| crystal | symmetry | system | measured | functional | remark | result |
|---|---|---|---|---|---|---|
| CrRuIr$_{6}$ | #123 | point defect $\mathrm{Ni_{Ru}}$, substituted fraction x = 1/4 | - | PBEsol | doubtful | substitutional energy -0.09 eV |
| Pt6Ni5Zn | Immm | (001) surface, 17.2 Å film | - | r2SCAN | doubtful | vacuum work function 5.19 eV |
| Hf$_{2}$MoN$_{3}$ | #187 | point defect $\mathrm{O_{N}}$ (site 3 of 3), substituted fraction x = 1/24 | - | optB88-vdW | - | average DOS within approximately ±0.4 eV of the Fermi level 0.528 states/eV per atom |
| Na2BaSiSe4 | I-42m | (100) surface, 11.1 Å film | - | HSE06 | - | calculated band gap 3.10 eV |
| BaRhCu$_{2}$ | #160 | point defect $\mathrm{V_{Rh}}^{0}$, periodic cell with 32 atoms | - | HSE12 | doubtful: the average over energy may be far from the value at the Fermi level itself, and can even change the other way | average DOS within approximately ±0.4 eV of the Fermi level 0.350 states/eV per atom |
| FeAlO$_{4}$ | #109 | (110) surface, t$_{film}$ = 8.7 Å | - | r2SCAN | not the ground state | electron affinity (EA) 7.23 eV |
| GaAlBAs$_{3}$ | #6 | point defect $\mathrm{Si_{As}}$ (site 6 of 6), substituted fraction x = 1/24 | - | PBEsol | - | substitutional energy 0.71 eV |
| Cd$_{2}$SnGeAs$_{4}$ | #121 | (100) surface, t$_{film}$ = 8.8 Å | - | r²SCAN+D3(BJ)-ATM | doubtful: the gap is so narrow that the bands may be crossed or inverted | calculated band gap 0.11 eV |
| CoPtNiAl$_{3}$ | #123 | point defect $\mathrm{Au_{Pt}}$, substituted fraction x = 1/8 | - | PET-OMAD-S (machine-learned potential) | - | substitutional energy 1.30 eV |
| MoTe$_{2}$ | #187 | point defect $\mathrm{As_{Te}}$ (site 2 of 3), x_As = 4.17% | undoped MoTe2 (phase not stated): band gap = 1.0 eV (approximate) | HSE12s | doubtful: the moment doesn't fit the electron count, so bands are partly filled on this k-mesh | calculated largest eigenvalue gap in the neighborhood of the Fermi level 0.821 eV; calculated E$_{gap}$ (HOMO-LUMO) 0.000 eV; total spin magnetic moment of the cell 0.500 μ_B; highest spin moment of any atom 0.214 μ_B |
| BaNiSb | #198 | (110) surface, t$_{film}$ = 9.7 Å | - | HSEsol | - | average DOS within approximately ±0.2 eV of the Fermi level 0.367 states/eV per atom |
| TiAs | P213 | (001) surface, 10.0 Å film | - | r²SCAN+SOC | doubtful: it includes the strain energy of another functional's geometry | surface formation energy 1.12 J m⁻² |